DFT results

## adlayer of chd on Ru(10-11), 0.93 nm² cell, chd: 1,3-cyclohexadiene
r2SCAN+rVV10//rev-vdW-DF2 results
remark: not checked against measurements
mean energy of adsorption per adsorbed species at 2.2 nm⁻² (more negative = stronger binding, zero = unbound): -2.83 eV
mean energy of adsorption per adsorbed species at 3.2 nm⁻² (more negative = stronger binding, zero = unbound): -2.53 eV

## CO on Si-terminated t-MoSi2(112), in-plane cell area 1.24 nm²
rev-vdW-DF2 results
remark: not checked against measurements
mean energy of adsorption per adsorbed species at 0.8 nm⁻² (more negative = stronger binding, zero = unbound): -0.78 eV

## adlayer of PhMe on Mo(110), in-plane cell area 1.75 nm²
rev-vdW-DF2 results
remark: not checked against measurements
mean energy of adsorption per adsorbed species at 0.6 nm⁻² (more negative = stronger binding, zero = unbound): -2.66 eV
mean energy of adsorption per adsorbed species at 1.1 nm⁻² (more negative = stronger binding, zero = unbound): -2.63 eV
mean energy of adsorption per adsorbed species at 1.7 nm⁻² (more negative = stronger binding, zero = unbound): -2.55 eV
mean energy of adsorption per adsorbed species at 2.3 nm⁻² (more negative = stronger binding, zero = unbound): -2.42 eV

## layer of adsorbed NO on silicon-terminated CoSi2 (111), in-plane cell area 1.12 nm²
optB88-vdW//rev-vdW-DF2 results
remark: not checked against measurements; at best metastable in rev-vdW-DF2; a forced packing, past saturation
mean energy of adsorption per adsorbed species at 12.6 nm⁻² (more negative = stronger binding, zero = unbound): -1.19 eV

## CO(ads) on Rh(211), in-plane cell area 1.07 nm²
optB88-vdW//rev-vdW-DF2 results
remark: at best metastable in rev-vdW-DF2; a forced packing, past saturation; may be far too high, as forms that rebuild the surface were set aside
mean energy of adsorption per adsorbed species at 17.8 nm⁻² (more negative = stronger binding, zero = unbound): -0.94 eV

## C2H4(ads) on Ir(111), in-plane cell area 1.03 nm²
RPBE//rev-vdW-DF2 results
mean energy of adsorption per adsorbed species at 6.8 nm⁻² (more negative = stronger binding, zero = unbound): 0.04 eV